substrate-free ZrO₂ film with a thickness of 6 cation layers, cut parallel to the (010) plane of the polar Pca21 crystal, c as the polar axis, uptake of 3 H₂O per surface in a 27 Å² cell
functional: LDA on r2SCAN+rVV10 geometries
remark: not checked against measurements; some molecules are loosely bound and turn easily; sensitive to the arrangement of H
absolute value of the vacuum-level discontinuity across the film: 0.01 eV

free-standing α-Al₂O₃(0001) slab (corundum, R3̄c) with 8 cation layers, reference cell for hkl: 4.8 × 4.8 × 13.0 Å, adsorbate loading per face: 1 H₂O per 20 Å²
functional: r2SCAN+rVV10
remark: not checked against measurements; sensitive to the arrangement of H
absolute value of the vacuum-level discontinuity across the film: 0.01 eV
ionization potential change ΔI compared with the bare slab (bulk valence band top to vacuum level, both faces averaged): 1.04 eV

M-phase (P21/c) HfO₂ (111) film with 5 layers of metal ions and vacuum on both sides, 4 HF adsorbed on each surface per 49 Å² cell
functional: PBEsol on r2SCAN+rVV10 geometries
remark: not checked against measurements; sensitive to the arrangement of H
absolute value of the vacuum-level discontinuity across the film: 0.00 eV

M-phase (P21/c) Hf₀.₅Zr₀.₅O₂ (100) film with 6 layers of metal ions and vacuum on both sides, alternating planes of hafnium and zirconium, uptake of 2 HF per 27 Å² cell on each face
functional: r2SCAN on r2SCAN+rVV10 geometries
remark: not checked against measurements; sensitive to the arrangement of H
absolute value of the vacuum-level discontinuity across the film: 0.00 eV

(112̄0)-cut slab of B4 (wurtzite, P63mc) ZnO with 10 cationic layers and vacuum on both sides, 1 H₂O adsorbed on each surface per 29 Å² cell
functional: PBEsol on r2SCAN+rVV10 geometries
remark: not checked against measurements; sensitive to the arrangement of H
absolute value of the vacuum-level discontinuity across the film: 0.00 eV

β-Ga₂O₃ film (C2/m phase, (001) orientation, free-standing, 6 cation layers), Miller indices referred to a 12.2 × 3.0 × 5.8 Å cell, 2×1 surface cell, 4 HF adsorbed per 37 Å² cell on each surface
functional: LDA on r2SCAN+rVV10 geometries
remark: not checked against measurements; some molecules are loosely bound and turn easily; sensitive to the arrangement of H
absolute value of the vacuum-level discontinuity across the film: 0.01 eV

a free-standing (210) film of 16 cation layers cut from rock salt (Fm-3m) MgO, 2×1 cell, with 2 HF taken up on each face per 39 Å² cell
functional: r2SCAN+rVV10
remark: not checked against measurements; sensitive to the arrangement of H
absolute value of the vacuum-level discontinuity across the film: 0.00 eV
ionization potential change ΔI compared with the bare slab (bulk valence band top to vacuum level, both faces averaged): 0.78 eV

suspended 4-cation-layer-thick TiO₂ membrane cut parallel to the (101) plane of anatase (I41/amd), 2×1 periodicity, 2 × (oxygen exchanged for NH) on each of the two faces per 39 Å² cell
functional: LDA on r2SCAN+rVV10 geometries
remark: not checked against measurements; sensitive to the arrangement of H
absolute value of the vacuum-level discontinuity across the film: 0.01 eV

unsupported (110) thin film of fluorite-structured CeO₂ (Fm-3m) with 8 cation layers, 2 H₂O adsorbed on each surface per 42 Å² cell
functional: r2SCAN+rVV10
remark: not checked against measurements; sensitive to the arrangement of H
absolute value of the vacuum-level discontinuity across the film: 0.01 eV
ionization potential change ΔI compared with the bare slab (bulk valence band top to vacuum level, both faces averaged): 0.26 eV